DFT results

cubic perovskite BaMoO3 (Pm-3m); PET-MAD-S 1.6 (machine-learned potential); shear modulus (VRH average) 89.77 GPa; Young's modulus (Voigt–Reuss–Hill average) 228.2 GPa; stiffness matrix element C11 290.5 GPa; stiffness matrix element C12 103.8 GPa; stiffness matrix element C44 87.46 GPa; Poisson's ratio ν_H in the Hill approximation 0.271 [experiment: shear modulus 94 GPa (cubic perovskite)]
MnZn5O6 (P3m1); rigid-ion Morse (force field); shear modulus (VRH average) 33.97 GPa; Young's modulus (Voigt–Reuss–Hill average) 94.13 GPa; stiffness matrix element C11 191.5 GPa; stiffness matrix element C12 126.1 GPa; stiffness matrix element C13 111.2 GPa; stiffness matrix element C33 161.5 GPa
LaNbO4 (P2/c); MACE-MPA-0 (machine-learned potential); shear modulus (VRH average) 49.78 GPa; Young's modulus (Voigt–Reuss–Hill average) 132.0 GPa; Poisson's ratio ν_H in the Hill approximation 0.326; isotropic aggregate V_P 5.774 km s⁻¹; polycrystalline shear wave velocity 2.932 km s⁻¹; θ_D from elastic constants 404.6 K
CuBiPCl (P3m1); PET-MAD-S 1.6+D3(BJ) (machine-learned potential); shear modulus (VRH average) 15.84 GPa; Young's modulus (Voigt–Reuss–Hill average) 41.12 GPa; stiffness matrix element C11 72.73 GPa; stiffness matrix element C12 25.80 GPa; stiffness matrix element C13 13.60 GPa; stiffness matrix element C33 58.48 GPa
PtMgSe2 (C2/m); PET-MAD-S 1.6 (machine-learned potential); shear modulus (VRH average) 26.88 GPa; Young's modulus (Voigt–Reuss–Hill average) 71.33 GPa; Poisson's ratio ν_H in the Hill approximation 0.327; isotropic aggregate V_P 3.745 km s⁻¹; polycrystalline shear wave velocity 1.900 km s⁻¹; θ_D from elastic constants 229.7 K
AlAs (Pa-3); DFT-LDA; shear modulus (VRH average) 45.43 GPa; Young's modulus (Voigt–Reuss–Hill average) 113.0 GPa; stiffness matrix element C11 131.1 GPa; stiffness matrix element C12 44.81 GPa; stiffness matrix element C44 47.03 GPa [experiment: AlAs (F-43m): shear modulus 42.4 GPa, Young's modulus 116 GPa]
Cu3Au-type Ni3Pt; PET-OMat-S (machine-learned potential); shear modulus (VRH average) 89.01 GPa; Young's modulus (Voigt–Reuss–Hill average) 233.5 GPa; stiffness matrix element C11 284.1 GPa; stiffness matrix element C12 168.0 GPa; stiffness matrix element C44 118.5 GPa; Poisson's ratio ν_H in the Hill approximation 0.312
W3PtSi5 (Imm2); SevenNet-0 (machine-learned potential); shear modulus (VRH average) 39.65 GPa; Young's modulus (Voigt–Reuss–Hill average) 111.5 GPa